First-principles data

Formula, Space group, Functional, Result
RhPdY2, P4/mmm, PBEsol, C13 85.16 GPa; C33 156.4 GPa; C44 37.42 GPa; isotropically averaged Drude plasma energy 5.465 eV; intraband plasma frequency ω_p (E ∥ c) 5.711 eV; directionally averaged resistivity–mean free path product 10.91 10⁻¹⁶ Ω m²
YBa, P-6m2, HSEsol, calculated band gap E_g 0.0 eV